Calculated properties

Calculations on Na2ThPuSe4 [P2/m] with r²SCAN+rVV10 yield a nearest neighbours (Th–Se) of 2.91 Å, a nearest neighbours (Pu–Se) of 2.97 Å and a nearest neighbours (Na–Se) of 2.99 Å.
Calculations on Cs2RbAgCl5 [Cmc2_1] with r²SCAN+rVV10 yield a nearest neighbours (Ag–Cl) of 2.46 Å, a nearest neighbours (Rb–Cl) of 3.26 Å and a nearest neighbours (Cs–Cl) of 3.36 Å.
With r²SCAN+rVV10, we obtain for C14H15NO2S [P-1] a nearest neighbours (H–N) of 1.02 Å, a nearest neighbours (C–H) of 1.08 Å, a nearest neighbours (C–C) of 1.39 Å and a nearest neighbours (O–S) of 1.44 Å.
Calculations on SrCa2S3 [Immm] with r2SCAN yield a nearest neighbours (Ca–S) of 2.84 Å and a nearest neighbours (Sr–S) of 2.92 Å.
Calculations on Zr3TaPd12 [P4/mmm] with r2SCAN yield a nearest neighbours (Pd–Pd) of 2.78 Å, a nearest neighbours (Ta–Pd) of 2.78 Å and a nearest neighbours (Zr–Pd) of 2.82 Å.
With r2SCAN, we obtain for Y4Ga12Al [Im-3m] a nearest neighbours (Ga–Al) of 2.68 Å, a nearest neighbours (Ga–Ga) of 2.72 Å and a nearest neighbours (Y–Ga) of 3.06 Å.
With r2SCAN, we obtain for Ni8Ga2Si [C2/m] a nearest neighbours (Ni–Si) of 2.35 Å, a nearest neighbours (Ni–Ga) of 2.38 Å and a nearest neighbours (Ni–Ni) of 2.41 Å.
With r²SCAN+rVV10, we obtain for La2SnSb4 [P-4m2] a nearest neighbours (Sn–Sb) of 3.02 Å, a nearest neighbours (Sb–Sb) of 3.10 Å and a nearest neighbours (La–Sb) of 3.31 Å.
Calculations on Pb3(BO3)2 [C2/m] with r²SCAN+rVV10 yield a nearest neighbours (B–O) of 1.38 Å and a nearest neighbours (Pb–O) of 2.26 Å.
Calculations on KHf(CO3)(PO4) [P2_1] with r2SCAN yield a nearest neighbours (C–O) of 1.23 Å, a nearest neighbours (P–O) of 1.53 Å, a nearest neighbours (Hf–O) of 2.02 Å and a nearest neighbours (K–O) of 2.77 Å.
Calculations on TaFeRu2 [Fm-3m] with r2SCAN yield a nearest neighbours (Fe–Ru) of 2.66 Å and a nearest neighbours (Ta–Ru) of 2.66 Å.
Calculations on InAl5 [C2/m] with r2SCAN yield a nearest neighbours (Al–Al) of 2.80 Å and a nearest neighbours (In–In) of 2.91 Å.
Calculations on VGa [P4/mmm] with r2SCAN yield a nearest neighbours (Ga–Ga) of 2.73 Å and a nearest neighbours (V–V) of 2.73 Å.
Calculations on SrRh2Ga2 [Fddd] with r2SCAN yield a nearest neighbours (Rh–Ga) of 2.41 Å and a nearest neighbours (Sr–Rh) of 3.29 Å.
With r2SCAN, we obtain for Nb2CuAs [P2_1/m] a nearest neighbours (Cu–As) of 2.34 Å, a nearest neighbours (Nb–Cu) of 2.59 Å and a nearest neighbours (Nb–As) of 2.65 Å.
With r²SCAN+U+rVV10, we obtain for KMn2SnBr8 [P-3] a nearest neighbours (Mn–Br) of 2.43 Å, a nearest neighbours (Sn–Br) of 2.78 Å and a nearest neighbours (K–Br) of 3.84 Å.
With r2SCAN, we obtain for Ti5Pd5Pt2 [C2/m] a nearest neighbours (Ti–Pt) of 2.61 Å and a nearest neighbours (Ti–Pd) of 2.64 Å.
With r2SCAN, we obtain for CrZrTi2S6 [R3] a nearest neighbours (Cr–S) of 2.42 Å, a nearest neighbours (Ti–S) of 2.47 Å and a nearest neighbours (Zr–S) of 2.56 Å.
Calculations on Li2Ge3I8 [C2/m] with r²SCAN+rVV10 yield a nearest neighbours (Li–I) of 2.85 Å and a nearest neighbours (Ge–I) of 2.92 Å.
Calculations on Rb4LiMn3F12 [Im-3m] with r²SCAN+U yield a nearest neighbours (Mn–F) of 2.00 Å, a nearest neighbours (Li–F) of 2.17 Å and a nearest neighbours (Rb–F) of 2.95 Å.
With r²SCAN+rVV10, we obtain for RbMgAlSb2 [C2/m] a nearest neighbours (Al–Sb) of 2.69 Å, a nearest neighbours (Mg–Sb) of 2.80 Å and a nearest neighbours (Rb–Sb) of 3.73 Å.
Calculations on KTlAgCl6 [C2] with r²SCAN+rVV10 yield a nearest neighbours (Ag–Cl) of 2.46 Å, a nearest neighbours (Tl–Cl) of 2.50 Å and a nearest neighbours (K–Cl) of 3.08 Å.
With r2SCAN, we obtain for Ba3CaMg8 [R3m] a nearest neighbours (Mg–Mg) of 3.20 Å, a nearest neighbours (Ba–Mg) of 3.75 Å and a nearest neighbours (Ca–Mg) of 3.75 Å.
With r2SCAN, we obtain for Co2RuAlC [P4/mmm] a nearest neighbours (Co–C) of 1.87 Å, a nearest neighbours (Ru–C) of 1.99 Å and a nearest neighbours (Ru–Al) of 2.64 Å.